FeB-type HfB | r²SCAN+rVV10 | net magnetization 0.00 Bohr magnetons per atom
Si(OH)F3 (Pc) | r²SCAN+rVV10 | net magnetization 0.00 Bohr magnetons per atom
TbCrSe3 (Pnma) | DFT-r2SCAN (remark: 4f moments left out; the magnetic order is undecided) | net magnetization 0.00 Bohr magnetons per atom
LiP5 (Amm2) | DFT-r2SCAN | net magnetization 0.00 Bohr magnetons per atom
LiCuI2 (I-42d) | DFT-r2SCAN | net magnetization 0.00 Bohr magnetons per atom
ThRu (Pm-3m) | DFT-r2SCAN | net magnetization 0.00 Bohr magnetons per atom
Ti2O2F (I4/mmm) | DFT-r2SCAN | net magnetization 0.00 Bohr magnetons per atom
CsTaO3 (P4mm) | DFT-HSE06 | net magnetization 0.00 Bohr magnetons per atom
CsBrF (Pmma) | DFT-r2SCAN | net magnetization 0.00 Bohr magnetons per atom
Hf3Mo3AlAs2 (P-62m) | DFT-r2SCAN (remark: the magnetic order is undecided) | net magnetization 0.00 Bohr magnetons per atom
Lu5Ir2 (C2/c) | DFT-r2SCAN | net magnetization 0.00 Bohr magnetons per atom
LaTiN2 (P4/nmm) | DFT-r2SCAN | net magnetization 0.00 Bohr magnetons per atom
ScIr7 (Fm-3m) | DFT-r2SCAN | net magnetization 0.00 Bohr magnetons per atom
Ge4Se3S (Pm) | r²SCAN+rVV10 | net magnetization 0.00 Bohr magnetons per atom
CdTaVO6 (Cm) | r²SCAN+rVV10 | net magnetization 0.00 Bohr magnetons per atom
Bi3O2SCl3 (Pm) | r²SCAN+rVV10 | net magnetization 0.00 Bohr magnetons per atom